Calculated properties

Within DFT (PBEsol), wurtzite AlN with Mg on 16.7% of the cation sites and Zr on 16.7% of the cation sites ((0001) film at +1% biaxial strain, one quasi-random Al32Mg8Zr8N48 cell, single domain) (remark: not checked against measurements) is found to have an elastic constant C11 of 279 GPa, an elastic constant C12 of 130 GPa, an elastic constant C13 of 119 GPa, an elastic constant C33 of 183 GPa and an elastic constant C44 of 96 GPa. polar orthorhombic (Pca21) Hf0.5Zr0.5O2 with Y on 6.25% of the cation sites and Ta on 6.25% of the cation sites ((001) film at -2% biaxial strain, one quasi-random Hf14Zr14Y2Ta2O64 cell, single domain, axis 1 the long one and 3 along the polarization as counted from fluorite) was studied in DFT (PBEsol) (remark: not checked against measurements), where its elastic constant C11 equals 436 GPa, its elastic constant C22 equals 392 GPa, its elastic constant C33 equals 401 GPa, its elastic constant C23 equals 148 GPa, its elastic constant C13 equals 142 GPa and its elastic constant C12 equals 195 GPa. Ga0.75Sc0.25N in the wurtzite structure with 2.08% of its cations and 2.08% of its nitrogen atoms removed to form compensating vacancies (0 GPa, Ga35Sc12N47 quasirandom supercell, single configuration, one polar domain) was studied in r2SCAN meta-GGA (remark: not checked against measurements), where its elastic constant C11 equals 270 GPa, its elastic constant C12 equals 125 GPa, its elastic constant C13 equals 101 GPa, its elastic constant C33 equals 253 GPa and its elastic constant C44 equals 73 GPa. Within DFT-LDA, polar orthorhombic ZrO2 (space group 29) with a cation-site Ti fraction of 6.25% (one Zr30Ti2O64 quasi-random supercell as a single-domain (111) film, equibiaxial strain of -2%, Voigt axes set with 1 on the long axis and 3 on the polarization vector counted from the fluorite structure) (remark: not checked against measurements) is found to have an elastic constant C11 of 439 GPa, an elastic constant C22 of 399 GPa, an elastic constant C33 of 358 GPa, an elastic constant C23 of 134 GPa, an elastic constant C13 of 142 GPa and an elastic constant C12 of 191 GPa. Within DFT-LDA, w-Ga0.75Sc0.25N:Y with Y at 8.33% of cation sites (0 GPa, Ga32Sc12Y4N48 quasirandom supercell, single configuration, one polar domain) (remark: not checked against measurements) is found to have an elastic constant C11 of 273 GPa, an elastic constant C12 of 148 GPa, an elastic constant C13 of 125 GPa, an elastic constant C33 of 222 GPa and an elastic constant C44 of 73 GPa. Within DFT (PBEsol), polar orthorhombic (Pca21) HfO2 with Nd on 6.25% of the cation sites and compensating vacancies on 1.56% of the O sites (one Hf30Nd2O63 quasi-random supercell as a single-domain (111) film, equibiaxial strain of 0%, Voigt axes set with 1 on the long axis and 3 on the polarization vector counted from the fluorite structure) (remark: not checked against measurements) is found to have an elastic constant C11 of 359 GPa, an elastic constant C22 of 370 GPa, an elastic constant C33 of 366 GPa, an elastic constant C23 of 124 GPa, an elastic constant C13 of 113 GPa and an elastic constant C12 of 142 GPa. polar orthorhombic (Pca21) Hf0.5Zr0.5O2 with Sc on 6.25% of the cation sites and compensating vacancies on 1.56% of the O sites (one Hf15Zr15Sc2O63 quasi-random supercell as a single-domain (111) film, equibiaxial strain of -2%, Voigt axes set with 1 on the long axis and 3 on the polarization vector counted from the fluorite structure) was studied in r2SCAN+rVV10 (remark: not checked against measurements), where its elastic constant C11 equals 422 GPa, its elastic constant C22 equals 408 GPa, its elastic constant C33 equals 400 GPa, its elastic constant C23 equals 141 GPa, its elastic constant C13 equals 140 GPa and its elastic constant C12 equals 181 GPa. polar orthorhombic Hf0.5Zr0.5O2 (space group Pca2_1) with 3.12% of the cations replaced by Ge and 3.12% by Ti (at zero stress, single quasirandom Hf15Zr15GeTiO64 supercell without domain walls, tensor axes: 1 long axis, 3 along P (P = 0 in fluorite)) was studied in r2SCAN+rVV10 (remark: not checked against measurements), where its elastic constant C11 equals 322 GPa, its elastic constant C22 equals 384 GPa, its elastic constant C33 equals 384 GPa, its elastic constant C23 equals 123 GPa, its elastic constant C13 equals 89 GPa and its elastic constant C12 equals 118 GPa. w-GaN:Gd with Gd at 16.7% of cation sites ((0001) film, -3% biaxial strain, one Ga40Gd8N48 SQS, single-domain) was studied in DFT (PBEsol) (remark: not checked against measurements), where its elastic constant C11 equals 297 GPa, its elastic constant C12 equals 154 GPa, its elastic constant C13 equals 120 GPa, its elastic constant C33 equals 322 GPa and its elastic constant C44 equals 58 GPa. (Mg, Zr)-codoped wurtzite AlN (25% and 25% of cation sites, respectively) with consecutive basal planes filled in turn by the dopants (single-domain configuration, supercell of Al24Mg12Zr12N48, σij = 0 for all components) was studied in r2SCAN+rVV10 (remark: not checked against measurements), where its elastic constant C11 equals 270 GPa, its elastic constant C12 equals 111 GPa, its elastic constant C13 equals 118 GPa, its elastic constant C33 equals 235 GPa and its elastic constant C44 equals 60 GPa. Within r2SCAN meta-GGA, O-doped wurtzite AlN with O on 6.25% of anion sites and charge-compensating vacancies on 2.08% of cation sites ((0001) film at +2% biaxial strain, Al47N45O3 cell, single domain) (remark: not checked against measurements) is found to have an elastic constant C11 of 354 GPa, an elastic constant C12 of 105 GPa, an elastic constant C13 of 102 GPa, an elastic constant C33 of 308 GPa and an elastic constant C44 of 124 GPa. polar orthorhombic Hf0.5Zr0.5O2 (space group Pca2_1) with 12.5% of the cations replaced by La and 6.25% by W (at zero stress, single quasirandom Hf13Zr13La4W2O64 supercell without domain walls, tensor axes: 1 long axis, 3 along P (P = 0 in fluorite)) was studied in HSE06 hybrid DFT (remark: not checked against measurements), where its elastic constant C11 equals 182 GPa, its elastic constant C22 equals 337 GPa, its elastic constant C33 equals 324 GPa, its elastic constant C23 equals 115 GPa, its elastic constant C13 equals 49 GPa and its elastic constant C12 equals 87 GPa. wurtzite Al0.67Sc0.33N with Zn on 8.33% of the cation sites and O on 8.33% of the anion sites (stress-free, one quasi-random Al28Sc16Zn4N44O4 cell, single domain) was studied in DFT (PBEsol) (remark: not checked against measurements), where its elastic constant C11 equals 284 GPa, its elastic constant C12 equals 153 GPa, its elastic constant C13 equals 127 GPa, its elastic constant C33 equals 164 GPa and its elastic constant C44 equals 94 GPa. Within r2SCAN+rVV10, wurtzite Al0.75Sc0.25N with Y on 16.7% of the cation sites ((0001) film at -1% biaxial strain, one quasi-random Al28Sc12Y8N48 cell, single domain) (remark: not checked against measurements) is found to have an elastic constant C11 of 268 GPa, an elastic constant C12 of 149 GPa, an elastic constant C13 of 130 GPa, an elastic constant C33 of 209 GPa and an elastic constant C44 of 82 GPa. Within r2SCAN meta-GGA, the polar o-phase of Hf0.5Zr0.5O2 (Pca2₁) (one Hf16Zr16O64 quasi-random supercell as a single-domain (011) film, equibiaxial strain of 0%, Voigt axes set with 1 on the long axis and 3 on the polarization vector counted from the fluorite structure) (remark: not checked against measurements) is found to have an elastic constant C11 of 373 GPa, an elastic constant C22 of 403 GPa, an elastic constant C33 of 395 GPa, an elastic constant C23 of 130 GPa, an elastic constant C13 of 107 GPa and an elastic constant C12 of 143 GPa. Within r2SCAN meta-GGA, wurtzite-type AlN with lithium substituted on 16.7% and phosphorus on 16.7% of the cation sites (0 GPa, Al32Li8P8N48 quasirandom supercell, single configuration, one polar domain) (remark: not checked against measurements) is found to have an elastic constant C11 of 303 GPa, an elastic constant C12 of 97 GPa, an elastic constant C13 of 87 GPa, an elastic constant C33 of 262 GPa and an elastic constant C44 of 97 GPa.